Simulation summary

* reaction Rh(acac)(cod)* → Rh(cyclo[CH2CH2CHCHCH2CHCHCH])(acac)* + H* on Rh(111) precovered with 4.5 C2H5 per nm², 1.57 nm² cell, acac: acetylacetonate, cod: 1,5-cyclooctadiene: rev-vdW-DF2 TS C···H distance (bond cleavage) 1.59 Å, magnitude of the TS imaginary frequency with the slab atoms held fixed 854 cm-1, net Bader charge on the adsorbate in the activated complex -0.01 e, ΔE_ZPE‡ for the forward reaction -0.21 eV
* polar orthorhombic (Pca21) ZrO₂ with Y on 3.12% of the cation sites and H on 1.56% of the anion sites, stress-free, one quasi-random Zr31YO63H cell: LDA orientationally averaged static dielectric constant, clamped cell 24.4, ε_aa(0) at fixed strain, a being the long axis 21.0, static dielectric tensor component ε_22 at constant strain 26.3, ε_c at fixed strain (static, polar axis) 25.9
* vacancy of B beside O on N's site in free-standing monolayer h-BN: r²SCAN+rVV10 (remark: the conduction band edge is a weakly bound state; an unsure charge correction; such values missed their lab check) (-2/-1) defect level below the bottom of the conduction band -0.58 eV
* tantalum nitride (P6̄2m, #189), vacancy-assisted Na migration, on Ta's site, paired with a vacancy of Ta: optB86b-vdW on r²SCAN geometries (remark: not checked against measurements; activation energies built on it missed their lab check) migration energy in the (001) plane 3.98 eV, E_m (3D), upper bound 4.39 eV, highest saddle-point energy for solute jumps, relative to the most stable solute–vacancy pair 1.34 eV
* amorphous In-Zn oxide (In:Zn = 5:1), Zn atom (bonded to 5 O; 3.65 Å from the defect) at interstitial H (charge -1; as H on metal; nearest metals In at 1.9 Å, In at 2.0 Å, Zn at 2.7 Å, In at 2.9 Å and In at 3.5 Å): r2SCAN (remark: not checked against measurements; a learned potential made the glass; usually not the lowest form at this charge; includes a lasting rearrangement of the glass; without the cell's charged background, about 0.2 eV higher per unit of positive charge; with the core hole its sign may differ) initial-state Zn 1s core-level binding energy shift relative to the Zn average in the defect-free film -0.08 eV, defect-induced initial-state shift in the Zn 1s binding energy of the same atom -0.12 eV
* amorphous Al2O3 on amorphous InGaZn4O7, Ga atom (bonded to 4 O at 1.82 to 1.86 Å; 2.9 Å from the defect's centre; 0.5 Å into the amorphous InGaZn4O7 from the interface) at interstitial O (charge 0; 0.3 Å into the amorphous Al2O3 from the interface) in a stack: r²SCAN ΔSCF on HSE06 geometries (remark: atoms' shifts narrowly missed their lab check; one small model of the interface) core-level shift (CLS) of Ga 2p from its mean binding energy inside the pristine (defect-free) amorphous InGaZn₄O₇ 0.39 eV
* single Pd adatom at a densely packed step edge of Ag(100): transition-state theory on PBEsol with r²SCAN+rVV10's prefactor (remark: the same calculation in r2SCAN+rVV10 missed its lab check on barriers) step-edge diffusion hop rate per path along the lower side of the step at 25 °C 19000 s⁻¹, step-edge diffusion hop rate per path along the lower side of the step at 100 °C 870000 s⁻¹, step-edge diffusion hop rate per path along the lower side of the step at 250 °C 6.6e+07 s⁻¹, step-edge diffusion hop rate per path along the lower side of the step at 400 °C 7.3e+08 s⁻¹
* zinc oxide, Pd substituting for Zn (Pd_Zn), charge -1, spin 1/2, about Cs symmetry, nucleus: O with 4 Zn at 1.96 to 1.99 Å, 3.25 Å from the atom with the most spin: PBEsol on HSE06 geometries ¹⁷O Fermi contact term -8.79 MHz, ¹⁷O anisotropic hfi parameter (A∥ − a)/2 -1.30 MHz, ¹⁷O quadrupolar coupling constant C_Q 0.33 MHz, Voronoi atomic spin population ρ 0.010 electrons
* hydroxylated (0001) surface of α-Al₂O₃ with a bridging OH density of 15.3 nm⁻², surface O atom (bonded to 2 Al, and to B of the adsorbate; 0.1 Å below the adsorbate-free surface's top heavy atom; one of 2 alike) beside the adsorbed product of the step O-H* + O-BCl2* → (O)2BCl* + HCl (earlier: BCl3 binds at O-H and loses Cl as HCl), coverage 0.73 per nm²: r²SCAN ΔSCF on r²SCAN+rVV10 geometries (remark: its lab check passed, but had no case like this; the product may have lower forms) binding energy E_b of the oxygen 1s level with respect to the vacuum level of the surface without adsorbates (calibrated to one measured line) 534.84 eV, O 1s BE shift from the substrate signal 0.60 eV, initial-state contribution to the O 1s core-level shift relative to the substrate peak 0.13 eV, O 1s final-state shift vs. the substrate line 0.47 eV
* low quartz (silica), Mg–Li defect pair (Mg_Si–Liᵢ), charge +1, spin 1, about C2 symmetry, nucleus: Si with 4 O at 1.59 to 1.68 Å, 1.68 Å from the atom with the most spin, mean of 2 alike: PBEsol on HSE06 geometries (remark: the ground state is unsure) Voronoi atomic spin population ρ -0.011 electrons
* bixbyite In2O3 (Ia-3), Hg on In's site, on the In site with 6 O neighbours at a mean 2.19 Å, net spin 1 μB at charge 0 and 0 μB at charge -1: DD-r²SCAN + one-dimensional multiphonon theory with HSE06 coupling (remark: the host also self-traps holes; from an extrapolated curve; other routes probably dominate; such values missed their lab check badly, and real capture can be far faster) direct MPE hole capture cross section at 300 K (initial charge -1) 9.1e-19 cm²
* a-Ga-Zn-O (cation ratio Ga:Zn = 1:1), Ga atom (bonded to 4 O; 3.37 Å from the defect) at interstitial H (charge +1; as a hydroxyl; nearest metals Zn at 2.4 Å, Zn at 2.4 Å, Zn at 2.6 Å, Ga at 2.7 Å and Zn at 2.7 Å): r2SCAN (remark: such values missed their lab check; a learned potential made the glass; includes a lasting rearrangement of the glass) ⁷¹Ga quadrupolar coupling constant C_Q -5.4 MHz, quadrupolar asymmetry parameter η_Q 0.56
* gas-phase dissociative electron attachment e⁻ + SiEt(NMe2)2 → SiEt(NMe2) + NMe2⁻: CCSD(T)//ωB97X-D3(BJ) (remark: not checked against measurements) 0 K thermochemical threshold energy 1.75 eV
* a single W adatom at an A step (with a square microfacet) of Os(0001): PBEsol (remark: the same calculation in r2SCAN+rVV10 missed its lab check on metal adatoms) adsorption energy of the adatom attached to the step from the lower terrace, free-atom reference (negative = bound) -9.189 eV
* Si dangling bond back-bonded to two C and one O near the SiO₂/3C-SiC(001) interface, 0.8 Å into the 3C-SiC from interface 1, total charge 0, reaction: Si• + H2O → Si-OH + H: HISS (remark: one path at one site in one model; the bonds that change differ from those named; the products have a lower arrangement; not checked against measurements) energy of the final state relative to the initial state 1.64 eV
* freestanding (101)-oriented Hf₀.₅Zr₀.₅O₂ thin film 4 cation layers thick, cut from the ferroelectric orthorhombic Pca2_1 phase, polar axis c, Hf and Zr in alternate planes, with 1 × (OH⁻ added on the positive face and H⁺ added on the negative face) per 37 Å² cell: PBEsol on r²SCAN+rVV10 geometries (remark: not checked against measurements; sensitive to the arrangement of H) vacuum level (VL) offset of the +P face with respect to the −P face -0.17 eV
* initially bare Ge(100), with buckled dimers (p(2×2)), then modified (added O: 6.3 per nm²), recoil ejection of GeO from the surface, kick along the outward normal to the group GeO as a whole with ligands that it shared with its neighbours, which has 1 Ge-O and 1 O-Ge bonds to the surface and whose Ge is outermost, 1.28 nm² cell at 0 K: r²SCAN+rVV10 on r²SCAN geometries (remark: the same calculation in r2SCAN missed its lab check on differences between elements' cohesive energies) unrelaxed removal energy of neutral GeO (all atoms fixed) 5.90 eV
* solid Pb(C6H12NS2)2 (C6H12NS2 has SMILES CCN(C(=S)[S-])C(C)C), molecular crystal, space group C2/c, 2 formula units per primitive cell: PBE0-D4//rev-vdW-DF2 (remark: the same calculation in rev-vdW-DF2 missed its lab check on differences between like compounds) Δ_subH at 298 K 159.2 kJ/mol
* a shorted capacitor of polar (Pca21) Hf0.5Zr0.5O2 (111) between Ru(0001) electrodes, 6 cation planes thick, ordered alloy, hcp Ru strained to fit the film, abrupt single-domain model, polarization counted from cubic fluorite, with Zn in place of all the outermost cations and 1 O removed for each outermost cation at its top interface, polarized away from the top interface, planes counted from the interface that the polarization points away from: r²SCAN+rVV10 (remark: not checked against measurements) mean cation Bader charge q_Bader in cation plane 1 1.10 e, mean cation Bader charge q_Bader in cation plane 2 2.67 e, mean cation Bader charge q_Bader in cation plane 3 2.68 e, mean cation Bader charge q_Bader in cation plane 4 2.68 e, mean cation Bader charge q_Bader in cation plane 5 2.68 e, mean cation Bader charge q_Bader in cation plane 6 2.55 e
* AlN(10-10), with one NH2 on each top Al and one H on each top N, band of the rock of CH3 bonded to Si (mixed with the antisymmetric Si-C stretch of CH3 bonded to Si; the 3rd highest in wavenumber of 3 such; one mode per cell) at the reacting site after the step N-H* + SiMe3(NMe2) → N-SiMe3* + HNMe2, 0.9 nm² cell: r²SCAN+rVV10 (remark: not checked against measurements; the product may have lower forms) infrared intensity per cell for polarization perpendicular to the surface 0.0 km/mol
* 2H-MoSe2 (P63/mmc), Li on Mo's site: r²SCAN+rVV10 with HSE06 band edges (-2/-1) defect level above the top of the valence band 0.87 eV, (-2/-1) defect level below the bottom of the conduction band 0.52 eV
* MFM capacitor at V = 0 (film: Pca21 HfO₂ (001), both electrodes: W (110)), 8 cation planes thick, bcc W strained to fit the film, abrupt single-domain model, polarization counted from cubic fluorite, with 1 O removed for each outermost cation at its top interface, polarized toward the top interface: PBEsol with a finer k-mesh on r²SCAN+rVV10 geometries (remark: not checked against measurements; includes any change in the interface's reconstruction) ΔE vs. stoichiometric interface (ref. O₂, 0 K, no correction) 4.64 eV per O removed
* bare (101) surface of anatase TiO₂, ordered monolayer of the thiol C6HF5S (R-SH → RS* + H*, R = pentafluorophenyl, H* on a surface anion), 2.07 molecules per nm², 2 per cell: rev-vdW-DF2 (remark: this kind of calculation missed its lab check; such changes were mostly too negative) change in work function after coating, taken as the vacuum-level step with band bending neglected 0.39 eV
* Al(C₂H₅)I₂ on η2-CuAl(001) with mixed Al/Cu termination (cell axes ordered b < c < a): r²SCAN+rVV10//rev-vdW-DF2 (remark: the same calculation in rev-vdW-DF2 missed its lab check) energy of adsorption (negative = exothermic) -2.43 eV, reaction energy to form it from solid aluminum and gaseous CH₄, HI and H₂ -2.90 eV
* gas-phase dissociation CoCp(C2Me2)(CO)⁺ → CoCp(CO)⁺ + MeC≡CMe, C2Me2: 2-butyne: ωB97M-V//ωB97X-D3(BJ) (remark: not checked against measurements; the double hybrid and the other functionals disagree; a ground state's spin is unsure) fragmentation energy at 0 K 1.72 eV
* amorphous indium gallium zinc oxide with an atomic ratio of In:Ga:Zn = 2:1:1, hydroxyl's O at an O vacancy holding two H (charge +2): LAK on r²SCAN geometries (remark: such values missed their lab check; a learned potential made the glass; some sites include a lasting rearrangement of the glass) mean magnitude of the ¹⁷O quadrupolar coupling constant C_Q over 8 sites 6.08 MHz, smallest absolute ¹⁷O NQCC (C_Q) of 8 oxygen sites 4.94 MHz, highest absolute value of C_Q(¹⁷O) across 8 sites 7.03 MHz, variability (1 SD) in the magnitude of the ¹⁷O QCC (C_Q) across 8 sites 0.72 MHz
* monoclinic ZrO2 (P21/c), Y on Zr's site next to interstitial H, charge +1, spin 1/2, about C1 symmetry, nucleus: H with 1 O at 0.98 Å and 1 Zr at 2.35 Å, part of the defect, 2.93 Å from the atom with the most spin: HSE06 (remark: a lower, rearranged state exists) isotropic ¹H HFCC a_iso -0.29 MHz, ¹H dipolar hyperfine coupling T (A∥ = a_iso + 2T) 1.94 MHz, Voronoi atomic spin population ρ -0.001 electrons
* RuSi (Pm-3m), under a constant hydrostatic pressure of 4 GPa, in tension along [100], other stresses relaxed, stress and strain counted from the hydrostatic state: r2SCAN ρv² of the slowest elastic wave at 7.5% elongation 48.9 GPa
* 8-formula-unit perovskite BaZrO₃ cell containing 1 Ga and 1 Ta in place of Zr atoms, lowest arrangement found, stress-free, space group P4/m, pseudocubic axes a ≤ b ≤ c: PBEsol on r²SCAN+rVV10 geometries (remark: not checked against measurements; its symmetry isn't settled) average a-axis dynamical effective charge of barium 2.76 e, site-averaged b-axis Born effective charge of barium 2.76 e, mean barium Born dynamical charge along c 2.76 e, average a-axis dynamical effective charge of zirconium 6.07 e, site-averaged b-axis Born effective charge of zirconium 6.08 e, mean zirconium Born dynamical charge along c 6.08 e
* Hf–Hg pair (neutral atoms, isolated), lowest electronic state found, relative to the separate atoms: scalar-relativistic CCSD(T) (remark: not checked against measurements) pair interaction energy at an interatomic distance of 0.9 Å 512.6 eV, pair interaction energy at an interatomic distance of 1 Å 314.9 eV
* amorphous indium gallium zinc oxide with an atomic ratio of In:Ga:Zn = 1:3:6, O atom (neighbours Ga at 1.87 Å (which has 4 O), Zn at 2.01 Å (4 O), Zn at 2.06 Å (4 O), In at 2.15 Å (5 O)), defect-free, quenched sample 8, 1 eV broadening, energy scale calibrated to ZnO's measured peak: r²SCAN with a full core hole (remark: such values missed their lab check; a learned potential made the glass) O K-edge absorption threshold (taken at a cross-section of 0.25 Mb) 532.68 eV, absorption-weighted mean photon energy ⟨E⟩ at the O K edge from 528 to 548 eV 538.78 eV, O K-edge XAS peak position (1st of 4 peaks) 534.6 eV, position of the 2nd of 4 oxygen K-edge absorption peaks 539.3 eV, energy of the 3rd of 4 absorption maxima at the oxygen K edge 541.9 eV, energy of the 4th of 4 peaks in the oxygen K-edge X-ray absorption spectrum 545.4 eV
* gaseous GeMe2(NiPr2), name: (diisopropylamido)dimethylgermanium: ωB97M-V//ωB97X-D3(BJ) (remark: not checked against measurements) adiabatic ionization energy (AIE) 5.47 eV